a chalcopyrite BeSnAs₂(001) slab was studied in r2SCAN meta-GGA, where its surface energy per unit area equals 0.93 J m-2.

Within r2SCAN meta-GGA, an Ag₂CdSiTe₃S(112̄) slab (Cm, No. 8) is found to have a surface energy per unit area of 0.30 J m-2.

The (100) surface of L10 PdAg (P4/mmm) was studied in r2SCAN meta-GGA, where its surface energy per unit area equals 1.39 J m-2.

Within r2SCAN meta-GGA, the (100) surface of Ti2CrRh (P4/mmm) is found to have a surface energy per unit area of 2.50 J m-2.

Within r2SCAN meta-GGA, a ZrTiIr(110) slab (Imma, No. 74) is found to have a surface energy per unit area of 2.36 J m-2.

a Zr₄Zn₃(213̄1) slab (P6/mmm, No. 191) was studied in r2SCAN meta-GGA, where its surface energy per unit area equals 1.77 J m-2.

a Ca₅Si₃(001) slab (I4/mcm, No. 140) was studied in DFT (PBEsol), where its surface energy per unit area equals 0.90 J m-2.

The (100) surface of AgCuSe2 (C2/m) was studied in r2SCAN meta-GGA, where its surface energy per unit area equals 0.21 J m-2.

a MnNi₂(112) slab (P4/mmm, No. 123) was studied in r2SCAN meta-GGA, where its surface energy per unit area equals 2.32 J m-2.

Within r2SCAN meta-GGA, the (110) surface of Zr5Au3 (P4/mmm) (remark: perhaps lowered by a distortion) is found to have a surface energy per unit area of 1.58 J m-2.

a lithium lead iodide(0001) slab (P3̄, No. 147) was studied in r2SCAN meta-GGA, where its surface energy per unit area equals 0.02 J m-2.

a ScCu₃(100) slab (I4/mmm, No. 139) was studied in r2SCAN meta-GGA, where its surface energy per unit area equals 1.52 J m-2.

Within r2SCAN meta-GGA, a LiPd₆Ge(110) slab (Fm3̄m, No. 225) is found to have a surface energy per unit area of 1.45 J m-2.

a Ti₆ON₂(110) slab (P4₂/mnm, No. 136) was studied in r2SCAN meta-GGA, where its surface energy per unit area equals 2.41 J m-2.

Within r2SCAN+rVV10, a SrGa₅(101̄0) slab (P6/mmm, No. 191) is found to have a surface energy per unit area of 0.69 J m-2.

The (11-20) surface of LiAgTiF6 (P321) was studied in r2SCAN meta-GGA, where its surface energy per unit area equals 0.25 J m-2.

Within r2SCAN+rVV10, a TiNb₃O₆(213̄1) slab (R3̄, No. 148) is found to have a surface energy per unit area of 1.35 J m-2.

a Zr₃Cu₄Si₂(303̄1) slab (P6̄2m, No. 189) was studied in r2SCAN meta-GGA, where its surface energy per unit area equals 2.12 J m-2.

Within r2SCAN meta-GGA, the (21-30) surface of Zr6NiBi2 (P-62m) (no spin) is found to have a surface energy per unit area of 1.47 J m-2.

a nickel niobate(111) slab (P4₂/mnm, No. 136) was studied in r2SCAN+U+rVV10, where its surface energy per unit area equals 1.41 J m-2.

Within r2SCAN meta-GGA, a pyrite-type GeN₂(100) slab (Pa3̄, No. 205) is found to have a surface energy per unit area of 1.89 J m-2.

a Zn₃Al₂S₆(101̄0) slab (R3, No. 146) was studied in r2SCAN+rVV10, where its surface energy per unit area equals 0.78 J m-2.

a Pd₆P(011) slab (P2₁/c, No. 14) was studied in r2SCAN meta-GGA, where its surface energy per unit area equals 1.48 J m-2.

a RuNbO₄(310) slab (I4₁md, No. 109) was studied in r2SCAN meta-GGA, where its surface energy per unit area equals 1.42 J m-2.